{"compound": "CsInVCl6", "space_group": "P312", "method": "MACE-MPA-0 (machine-learned potential)", "remark": "not the ground state", "V/N [Å^3/atom]": 33.9}
{"compound": "BaOsF6", "space_group": "R-3", "method": "GGA-PBEsol", "V/N [Å^3/atom]": 14.4}